DFT results

Within harmonic transition-state theory on optB88-vdW//rev-vdW-DF2, the process *cyclo-C5H5 → *CHCHCHCHCH on the Pt(111) facet (remark: the same calculation in rev-vdW-DF2 missed its lab check on barriers) is found to have a log10 of the forward rate constant in s⁻¹ (200 °C) of -2.2, a log10 of the forward rate constant in s⁻¹ (300 °C) of 0.5, a log10 of the forward rate constant in s⁻¹ (400 °C) of 2.4 and a log10 of the backward rate constant in s⁻¹ (300 °C) of 3.9.
Within harmonic transition-state theory on RPBE//rev-vdW-DF2, C2H5* → C2H4* + H* over the clean Al-terminated D023-ZrAl3(110) surface is found to have a log10 of the forward rate constant in s⁻¹ (200 °C) of -0.3, a log10 of the forward rate constant in s⁻¹ (300 °C) of 1.9, a log10 of the forward rate constant in s⁻¹ (400 °C) of 3.5 and a log10 of the backward rate constant in s⁻¹ (300 °C, per site at unit coverages) of 3.9.
Within harmonic transition-state theory on optB88-vdW//rev-vdW-DF2, Al–acac bond scission in Al(acac)(CH3)2* yielding Al(CH3)2* + acac* on Mo(111) (acac: acetylacetonate) (remark: the same calculation in rev-vdW-DF2 missed its lab check on barriers) is found to have a log10 of the forward rate constant in s⁻¹ (200 °C) of 7.2, a log10 of the forward rate constant in s⁻¹ (300 °C) of 8.2, a log10 of the forward rate constant in s⁻¹ (400 °C) of 8.9 and a log10 of the backward rate constant in s⁻¹ (300 °C, per site at unit coverages) of 8.0.
the reaction Ni(cyclo[CCHCHCHCH])(Cp)* → Ni(Cp)* + cyclo[CCHCHCHCH]* on Ni-terminated δ-Ni2Si(100) (axes b < a < c) was studied in harmonic transition-state theory on optB88-vdW//rev-vdW-DF2 (remark: the same calculation in rev-vdW-DF2 missed its lab check on barriers; an adsorbate's ring lies on the surface, and has nearly left its metal), where its log10 of the forward rate constant in s⁻¹ (200 °C) equals 6.9, its log10 of the forward rate constant in s⁻¹ (300 °C) equals 8.0 and its log10 of the forward rate constant in s⁻¹ (400 °C) equals 8.7.
Within harmonic transition-state theory on rev-vdW-DF2, CCHCO(ads) → CCHC(ads) + O(ads) on the Ir(100) surface (remark: this method missed its lab check on barriers) is found to have a log10 of the forward rate constant in s⁻¹ (200 °C) of -0.8, a log10 of the forward rate constant in s⁻¹ (300 °C) of 1.4, a log10 of the forward rate constant in s⁻¹ (400 °C) of 3.0 and a log10 of the backward rate constant in s⁻¹ (300 °C, per site at unit coverages) of 7.9.
Within harmonic transition-state theory on rev-vdW-DF2, the reaction MoBr* → Mo* + Br* on Mo/Si-terminated tetragonal MoSi2(110) (remark: this method missed its lab check on barriers; the saddle has no imaginary mode on a rigid slab) is found to have a log10 of the forward rate constant in s⁻¹ (200 °C) of 3.9, a log10 of the forward rate constant in s⁻¹ (300 °C) of 5.4, a log10 of the forward rate constant in s⁻¹ (400 °C) of 6.5 and a log10 of the backward rate constant in s⁻¹ (300 °C, per site at unit coverages) of 10.7.
Within harmonic transition-state theory on RPBE//rev-vdW-DF2, the dissociation of adsorbed SiH2Cl2 into adsorbed SiHCl2 and adsorbed H on the Si-terminated (011) surface of MnP-type RhSi (b < a < c setting) precovered with 10.1 F per nm² (cell cross-section 1.58 nm^2) (remark: the surface itself rearranges; the layer rearranges into a lower form than its reference; the layer has a lower arrangement that the search missed; counts from the reactant's rearranged layer; may include a further rebuilding of the surface; the reactant is unbound in this method, so this means little) is found to have a log10 of the forward rate constant in s⁻¹ (200 °C) of 6.3, a log10 of the forward rate constant in s⁻¹ (300 °C) of 7.2 and a log10 of the forward rate constant in s⁻¹ (400 °C) of 7.9.
Within harmonic transition-state theory on r2SCAN+rVV10//rev-vdW-DF2, the reaction AlH(CH3)2* → AlH(CH3)* + CH3* on Al-terminated θ-CuAl2(001) precovered with 1.1 iPr-amd per nm² (1.83 nm² cell, iPr-amd: N,N'-diisopropylacetamidinate) (remark: the same calculation in rev-vdW-DF2 missed its lab check on clean surfaces' barriers) is found to have a log10 of the forward rate constant in s⁻¹ (200 °C) of 9.4, a log10 of the forward rate constant in s⁻¹ (300 °C) of 9.7, a log10 of the forward rate constant in s⁻¹ (400 °C) of 9.9, a log10 of the backward rate constant in s⁻¹ (300 °C, per site at unit coverages) of 9.3 and a log10 of the reaction probability per collision from the gas (300 °C, if the layer doesn't block it) of 0.0.
Within harmonic transition-state theory on r2SCAN+rVV10//rev-vdW-DF2, the reaction AlH(dmap)* → Al(dmap)* + H* on Al-terminated Ni2Al3(10-11) (dmap: 1-dimethylamino-2-propoxide) (remark: the same calculation in rev-vdW-DF2 missed its lab check on barriers) is found to have a log10 of the forward rate constant in s⁻¹ (200 °C) of 7.7, a log10 of the forward rate constant in s⁻¹ (300 °C) of 8.6, a log10 of the forward rate constant in s⁻¹ (400 °C) of 9.3 and a log10 of the backward rate constant in s⁻¹ (300 °C, per site at unit coverages) of 9.1.
Within harmonic transition-state theory on optB88-vdW//rev-vdW-DF2, the CH3OH* → CH3O* + H* step on an Ru(0001) slab with 1.9 chd per nm² already adsorbed (1.59 nm² cell, chd: 1,3-cyclohexadiene) (remark: the same calculation in rev-vdW-DF2 missed its lab check on clean surfaces' barriers) is found to have a log10 of the forward rate constant in s⁻¹ (200 °C) of 7.7, a log10 of the forward rate constant in s⁻¹ (300 °C) of 8.6, a log10 of the forward rate constant in s⁻¹ (400 °C) of 9.2 and a log10 of the backward rate constant in s⁻¹ (300 °C, per site at unit coverages) of 3.9.
Within harmonic transition-state theory on RPBE//rev-vdW-DF2, the reaction RhCp(CO)2* → Rh(cyclo[CCHCHCHCH])(CO)2* + H* on Rh(211) precovered with 7.9 O per nm² (1.78 nm² cell) (remark: the layer rearranges into a higher form than its reference, and a lower one may exist; an adsorbate's ring lies on the surface, and has nearly left its metal; may be too fast, as any rise to the separated fragments isn't counted; the reactant is unbound in this method, so this means little) is found to have a log10 of the forward rate constant in s⁻¹ (200 °C) of 3.2, a log10 of the forward rate constant in s⁻¹ (300 °C) of 5.0 and a log10 of the forward rate constant in s⁻¹ (400 °C) of 6.2.
Within harmonic transition-state theory on rev-vdW-DF2, adsorbed Si3H8 splitting into adsorbed SiH3SiH2 and adsorbed SiH3 on the Si-terminated (111) facet of CoSi2, precovered with 1.8 PF3 nm⁻² (cell cross-section 1.12 nm^2) (remark: this method missed its lab check on clean surfaces' barriers) is found to have a log10 of the forward rate constant in s⁻¹ (200 °C) of 2.6, a log10 of the forward rate constant in s⁻¹ (300 °C) of 4.1, a log10 of the forward rate constant in s⁻¹ (400 °C) of 5.1 and a log10 of the reaction probability per collision from the gas (300 °C, if the layer doesn't block it) of -7.3.
the reaction ZrF* + H* → Zr* + HF* on Si-terminated ZrSi2(021) (axes c < a < b) was studied in harmonic transition-state theory on RPBE//rev-vdW-DF2 (remark: the saddle is only one stage's, and another may be higher; DFT didn't follow the whole path), where its log10 of the forward rate constant in s⁻¹ (200 °C, per site at unit coverages) equals -14.5, its log10 of the forward rate constant in s⁻¹ (300 °C, per site at unit coverages) equals -9.6, its log10 of the forward rate constant in s⁻¹ (400 °C, per site at unit coverages) equals -6.2 and its log10 of the backward rate constant in s⁻¹ (300 °C, per site at unit coverages) equals 13.1.
the reaction Ti(cyclo[CCHCHCHCHCH])* → Ti* + cyclo[CCHCHCHCHCH]* on Si/Ti-terminated C54-TiSi2(131) (axes a < b < c) was studied in harmonic transition-state theory on RPBE//rev-vdW-DF2, where its log10 of the forward rate constant in s⁻¹ (200 °C) equals -5.6, its log10 of the forward rate constant in s⁻¹ (300 °C) equals -2.3, its log10 of the forward rate constant in s⁻¹ (400 °C) equals 0.0 and its log10 of the backward rate constant in s⁻¹ (300 °C, per site at unit coverages) equals 5.6.
Within harmonic transition-state theory on RPBE//rev-vdW-DF2, CH3CH2CH3(ads) → CH3CHCH3(ads) + H(ads) on the W(110) surface (remark: the reactant is unbound in this method, so this means little) is found to have a log10 of the forward rate constant in s⁻¹ (200 °C) of 4.5, a log10 of the forward rate constant in s⁻¹ (300 °C) of 5.9 and a log10 of the forward rate constant in s⁻¹ (400 °C) of 6.9.
Within harmonic transition-state theory on r2SCAN+rVV10//rev-vdW-DF2, the surface dissociation step AlHF* + * → AlH* + F* on Al/Ru-terminated RuAl(110) (remark: the same calculation in rev-vdW-DF2 missed its lab check on barriers; the slab's lower magnetic state isn't used) is found to have a log10 of the forward rate constant in s⁻¹ (200 °C) of -2.8, a log10 of the forward rate constant in s⁻¹ (300 °C) of 0.1, a log10 of the forward rate constant in s⁻¹ (400 °C) of 2.0 and a log10 of the backward rate constant in s⁻¹ (300 °C, per site at unit coverages) of 13.1.